First-principles data

| Compound | Space group | Method | Remark | Energy of formation [eV/atom] |
|---|---|---|---|---|
| CsAgBr₂I | I4/mmm | r2SCAN | - | -1.1 |
| NbNi₄ | R3̄m | HSE06 | doubtful: the cell isn't fully relaxed | 0.1 |
| Zr₂Ti₂Zn | Cmmm | HSE06 | - | 0.0 |
| ZrGeW₂Si₂ | Amm2 | r²SCAN+SOC | doubtful: it includes the strain energy of another functional's geometry | 0.1 |
| Ca₂PbO₃ | P3̄m1 | r2SCAN | - | -2.5 |
| C10H10CuN2S8 | P-1 | r2SCAN | doubtful: it includes the strain energy of another functional's geometry | 0.0 |
| Sc₃IrO₆ | R3̄ | SevenNet-l3i5 (machine-learned potential) | - | -2.7 |
| Al₃BAs₃Sb | Amm2 | MACE-MPA-0 (machine-learned potential) | - | -0.2 |
| YRh₄Si₆ | I4̄2m | r2SCAN | - | -0.7 |
| SnAu₂H₈ | P1̄ | HSE06+D3(BJ) | doubtful: it includes the strain energy of another functional's geometry | 0.4 |
| Ca₂ScPt₇P₃ | I4̄m2 | SevenNet-l3i5 (machine-learned potential) | - | -1.1 |
| Mn₄CuTe₈ | F4̄3m | r2SCAN | - | -0.4 |
| CaLaIr₄As₄ | P4/mmm | r2SCAN | - | -0.7 |
| Sn₅Pb₂Si₃ | Imm2 | HSE06 | doubtful: it includes the strain energy of another functional's geometry | 0.2 |
| InBNSb | P3m1 | r2SCAN | - | 0.4 |
| TiTaRh₅Pt | Pmm2 | MS-B86bl | - | -0.7 |
| Ti₃GeSi₅ | I4mm | SevenNet-l3i5 (machine-learned potential) | - | -0.4 |
| HfAuSi₂ | P4/nmm | HSE06 | - | -0.3 |
| W₆CoPtNi₄ | Amm2 | HSE06 | doubtful: it includes the strain energy of another functional's geometry | 0.2 |
| SbAlPAs | Cm | MS2 | doubtful: it includes the strain energy of another functional's geometry | -0.1 |
| CuAgAl₂S₃Te | Pm | HSE06 | - | -0.7 |
| ZrMnRhGe | F4̄3m | HSE06 | - | -0.3 |
| Ti3V2N4 | C2/m | r2SCAN | - | -1.6 |
| Mg2AlO4 | I4/mmm | r2SCAN | - | -2.5 |